Simulation summary

Formula & System & Method & Remark & Bader partial charge on that oxygen [e] \\
\hline
interstitial oxygen in amorphous gallium zinc oxide (Ga:Zn = 1:2) & charge state -1, O–Ga bond length 1.83 Å, O–Zn bond lengths 1.95 and 2.00 Å & r2SCAN meta-GGA & a learned potential made the glass; a lower form of another sort isn't counted & -1.24 \\
interstitial O in amorphous In-Ga oxide (In:Ga = 1:5) & charge -1, with O bonded to Ga at 1.86 Å, Ga at 1.90 Å, In at 2.47 Å & r2SCAN meta-GGA & a learned potential made the glass & -1.15 \\